First-principles data

hydroxylated m-ZrO2(-111) with 4.5 bridging OH/nm², reaction O-H* + HfCp(OMe)3 → O-Hf(OMe)3* + CpH (HfCp(OMe)3 = (cyclopentadienyl)trimethoxohafnium), supercell area 1.33 nm², p_gas = 10 Pa | transition-state theory on optB88-vdW//r2SCAN+rVV10 (remark: r2SCAN+rVV10 missed its lab check on sticking probabilities; includes a rearrangement of the surface) | log10 of the net turnover frequency in s⁻¹ at 150 °C, neglecting competing reactions: 4.1 | log10 of the net turnover frequency in s⁻¹ at 250 °C, neglecting competing reactions: 4.1 | log10 of the net turnover frequency in s⁻¹ at 350 °C, neglecting competing reactions: 4.1 | log10 of the net turnover frequency in s⁻¹ at 450 °C, neglecting competing reactions: 4.0
Ru(0001) (clean surface), reaction AlEt3 → AlEt2* + Et* (AlEt3 = triethylaluminium) at a full inhibitor layer of aniline (bound by aniline → C6H6N* + ½ H2; 1.9 per nm²), supercell area 1.57 nm², p_gas = 10 Pa | transition-state theory on optB88-vdW//r2SCAN+rVV10 (remark: not checked against measurements; from a constrained structure, not a true saddle; with estimated vibrations) | log10 of the net turnover frequency in s⁻¹ at 150 °C, neglecting competing reactions: 2.4 | log10 of the net turnover frequency in s⁻¹ at 250 °C, neglecting competing reactions: 2.6 | log10 of the net turnover frequency in s⁻¹ at 350 °C, neglecting competing reactions: 1.5
bare Mo(110), reaction MoO2Cl2 → MoO2Cl* + Cl* at a full inhibitor layer of aniline (bound by aniline → C6H6N* + ½ H2; 2.6 per nm²), 1.54 nm² cell, gas at 10 Pa | transition-state theory on rev-vdW-DF2//r2SCAN+rVV10 (remark: not checked against measurements; from a constrained structure, not a true saddle; the adsorbed precursor is ionized, so this holds only at about one per cell; the product can fall back, so it assumes a further step that takes 1 s; the top may be a constrained point on the way into the layer; with estimated vibrations) | log10 of the net turnover frequency in s⁻¹ at 250 °C, neglecting competing reactions: -12.4 | log10 of the net turnover frequency in s⁻¹ at 400 °C, neglecting competing reactions: -12.8 | log10 of the net turnover frequency in s⁻¹ at 550 °C, neglecting competing reactions: -13.0
beta-Si3N4 (0001) with 6.0 OH and 6.0 NH groups per nm², reaction Mo(MeCp)(CO)2(NO) → Mo(MeCp)(CO)(NO)* + CO (Mo(MeCp)(CO)2(NO) = dicarbonyl(methylcyclopentadienyl)(nitrosyl)molybdenum), supercell area 1.50 nm², p_gas = 10 Pa | transition-state theory on ωB97M-V//r2SCAN+rVV10 (remark: r2SCAN+rVV10 missed its lab check on sticking probabilities; a lower path may exist; the slab has a lower form; with estimated vibrations) | log10 of the net turnover frequency in s⁻¹ at 150 °C, neglecting competing reactions: -7.3 | log10 of the net turnover frequency in s⁻¹ at 250 °C, neglecting competing reactions: -6.2 | log10 of the net turnover frequency in s⁻¹ at 350 °C, neglecting competing reactions: -5.4 | log10 of the net turnover frequency in s⁻¹ at 450 °C, neglecting competing reactions: -4.8
clean TiN(100) surface, reaction Et2S2 → C2H5S* + C2H5S* (Et2S2 = diethyl disulfide), supercell area 1.16 nm², p_gas = 10 Pa | transition-state theory on rev-vdW-DF2//r2SCAN+rVV10 (remark: this method missed its lab check on sticking probabilities; an upper limit; no saddle was found) | log10 of the net turnover frequency in s⁻¹ at 150 °C, neglecting competing reactions: 4.4 | log10 of the net turnover frequency in s⁻¹ at 250 °C, neglecting competing reactions: 4.3 | log10 of the net turnover frequency in s⁻¹ at 350 °C, neglecting competing reactions: 4.3 | log10 of the net turnover frequency in s⁻¹ at 450 °C, neglecting competing reactions: 4.1
a-HfO2 with an OH site density of 6.7 sites/nm², reaction O-[C4H12NSi]* + Hf(MeCp)2Me(OMe) → O-Hf(MeCp)2(OMe)* + [C4H12NSi]Me (Hf(MeCp)2Me(OMe) = methoxo(methyl)bis(methylcyclopentadienyl)hafnium) at a full inhibitor layer of bis(dimethylamino)dimethylsilane (bound by SiMe2(NMe2)2 + H* → SiC4H12N* + C2H7N; 1.7 per nm²), less one molecule per cell,, supercell area 1.19 nm², p_gas = 10 Pa | transition-state theory on r2SCAN+rVV10 (remark: not checked against measurements; an unconfirmed saddle; one patch of a glass that a learned potential made; other bonds change too; with estimated vibrations) | log10 of the net turnover frequency in s⁻¹ at 150 °C, neglecting competing reactions: -25.5 | log10 of the net turnover frequency in s⁻¹ at 250 °C, neglecting competing reactions: -21.0 | log10 of the net turnover frequency in s⁻¹ at 350 °C, neglecting competing reactions: -18.5
amorphous SiO2 with 4.1 OH per nm², reaction O-H* + Ta(NtBu)(NMe2)3 → O-Ta(NHtBu)(NMe2)3* (Ta(NtBu)(NMe2)3 = (tert-butylimido)tris(dimethylamido)tantalum), 1.45 nm² cell, gas at 10 Pa | transition-state theory on r2SCAN+rVV10 (remark: this method missed its lab check on sticking probabilities; no saddle was found; one patch of a glass that a learned potential made; the product can fall back, so it assumes a further step that takes 1 s; the reference surface relaxed to a lower form; the slab has a lower form) | log10 of the net turnover frequency in s⁻¹ at 150 °C, neglecting competing reactions: 4.1 | log10 of the net turnover frequency in s⁻¹ at 250 °C, neglecting competing reactions: 4.1 | log10 of the net turnover frequency in s⁻¹ at 350 °C, neglecting competing reactions: 1.9 | log10 of the net turnover frequency in s⁻¹ at 450 °C, neglecting competing reactions: -0.7
W(110) (clean surface), reaction [C4H4N]* + Mo(CO)6 → [C4H4N]Mo(CO)5* + CO at a full inhibitor layer of pyrrole (bound by pyrrole → C4H4N* + ½ H2; 4.7 per nm²), less one molecule per cell,, supercell area 1.48 nm², p_gas = 10 Pa | transition-state theory on r2SCAN+rVV10 (remark: not checked against measurements; from a constrained structure, not a true saddle; the final products' energy is unknown; with estimated vibrations) | log10 of the net turnover frequency in s⁻¹ at 150 °C, neglecting competing reactions: -33.6 | log10 of the net turnover frequency in s⁻¹ at 250 °C, neglecting competing reactions: -27.7 | log10 of the net turnover frequency in s⁻¹ at 350 °C, neglecting competing reactions: -23.6
bare Cu(111), reaction [C5H4N]* + HfI4 → I* + [C5H4N]HfI3* at a full inhibitor layer of pyridine (bound by pyridine → C5H4N* + ½ H2; 4.7 per nm²), less one molecule per cell,, 1.48 nm² cell, gas at 10 Pa | transition-state theory on rev-vdW-DF2//r2SCAN+rVV10 (remark: not checked against measurements; a higher saddle may lie on the way; a product has no bond to the surface, and might desorb; the product can fall back, so it assumes a further step that takes 1 s; with estimated vibrations) | log10 of the net turnover frequency in s⁻¹ at 150 °C, neglecting competing reactions: 3.8 | log10 of the net turnover frequency in s⁻¹ at 250 °C, neglecting competing reactions: 0.6 | log10 of the net turnover frequency in s⁻¹ at 350 °C, neglecting competing reactions: -1.8
a-Al2O3 with an OH site density of 7.2 sites/nm², reaction Mo(cht)(CO)3 → Mo(cht)(CO)2* + CO (Mo(cht)(CO)3 = tricarbonyl(cycloheptatriene)molybdenum) at a full inhibitor layer of aniline (bound by aniline + OH* → C6H6N* + H2O; 4.5 per nm²), less one molecule per cell,, supercell area 1.11 nm², p_gas = 10 Pa | transition-state theory on rev-vdW-DF2//r2SCAN+rVV10 (remark: not checked against measurements; from a constrained structure, not a true saddle; one patch of a glass that a learned potential made; the final products' energy is unknown; the slab has a lower form; with estimated vibrations) | log10 of the net turnover frequency in s⁻¹ at 150 °C, neglecting competing reactions: -54.7 | log10 of the net turnover frequency in s⁻¹ at 250 °C, neglecting competing reactions: -44.7 | log10 of the net turnover frequency in s⁻¹ at 350 °C, neglecting competing reactions: -37.8
amorphous WO3, OH coverage 4.1 nm⁻² (native WOx model), reaction HfI4 → HfI3* + I*, supercell area 1.46 nm², p_gas = 10 Pa | transition-state theory on rev-vdW-DF2//r2SCAN+rVV10 (remark: this method missed its lab check on sticking probabilities; from a constrained structure, not a true saddle; one patch of a glass that a learned potential made; the product can fall back, so it assumes a further step that takes 1 s; with estimated vibrations) | log10 of the net turnover frequency in s⁻¹ at 150 °C, neglecting competing reactions: -2.1 | log10 of the net turnover frequency in s⁻¹ at 250 °C, neglecting competing reactions: -4.5 | log10 of the net turnover frequency in s⁻¹ at 350 °C, neglecting competing reactions: -6.1 | log10 of the net turnover frequency in s⁻¹ at 450 °C, neglecting competing reactions: -7.3
Cu2O(100) model of the Cu native oxide, with 5.6 bridging OH sites per nm², reaction [C2H5O]* + HfCl4 → Cl* + [C2H5O]HfCl3 at a full inhibitor layer of ethanol (bound by EtOH + OH* → C2H5O* + H2O; 5.6 per nm²), supercell area 1.43 nm², p_gas = 10 Pa | transition-state theory on rev-vdW-DF2//r2SCAN+rVV10 (remark: not checked against measurements; a higher saddle may lie on the way; an unconfirmed saddle; other bonds change too; the separated products may be too high; with estimated vibrations) | log10 of the net turnover frequency in s⁻¹ at 150 °C, neglecting competing reactions: -9.1 | log10 of the net turnover frequency in s⁻¹ at 250 °C, neglecting competing reactions: -7.4 | log10 of the net turnover frequency in s⁻¹ at 350 °C, neglecting competing reactions: -6.2